Computed values

DFT (r2SCAN) run on Y3O3Te (R-3) finished: calculated smallest same-k valence-to-conduction gap with SOC = 0.79 eV
r²SCAN+rVV10 run on NaHgGaBr₄ (C2/m) finished: calculated smallest same-k valence-to-conduction gap with SOC = 2.83 eV
r²SCAN+rVV10 run on Cs₂TlAgBr₄ (Cmcm) finished: calculated smallest same-k valence-to-conduction gap with SOC = 2.94 eV
r²SCAN+rVV10 run on HgInIBr₄ (C2/m) finished: calculated smallest same-k valence-to-conduction gap with SOC = 1.92 eV
DFT (r2SCAN) run on Ce₄HfO₁₀ (R-3m) finished: calculated smallest same-k valence-to-conduction gap with SOC = 1.82 eV
DFT (r2SCAN) run on Zr3Pd4Bi4 (I-42m) finished: calculated smallest same-k valence-to-conduction gap with SOC = 0.97 eV
DFT (r2SCAN) run on Cs₂RbAu₃ (P4/mmm) finished: calculated smallest same-k valence-to-conduction gap with SOC = 1.41 eV
r²SCAN+rVV10 run on Cs₆RaI₈ (R-3) finished: calculated smallest same-k valence-to-conduction gap with SOC = 3.92 eV
r²SCAN+rVV10 run on CdPoI₆ (C2/m) finished: calculated smallest same-k valence-to-conduction gap with SOC = 0.75 eV
DFT (r2SCAN) run on PbBe2(BO3)2 (P-1) finished: calculated smallest same-k valence-to-conduction gap with SOC = 3.99 eV
DFT (r2SCAN) run on K₃ReTeO₈ (R3m) finished: calculated smallest same-k valence-to-conduction gap with SOC = 3.66 eV
r²SCAN+rVV10 run on Ba2CdTe2F2 (P-4m2) finished: calculated smallest same-k valence-to-conduction gap with SOC = 1.98 eV
r²SCAN+rVV10 run on Rb₂Sb₄S₇ (P2₁/c) finished: calculated smallest same-k valence-to-conduction gap with SOC = 1.49 eV
r²SCAN+rVV10 run on Cs3AuSe2 (R-3c) finished: calculated smallest same-k valence-to-conduction gap with SOC = 2.13 eV
r²SCAN+rVV10 run on KLi₂AgI₄ (I-42m) finished: calculated smallest same-k valence-to-conduction gap with SOC = 3.49 eV
DFT (r2SCAN) run on Aurivillius-phase Ca₂Bi₄Ti₅O₁₈ finished: calculated smallest same-k valence-to-conduction gap with SOC = 2.78 eV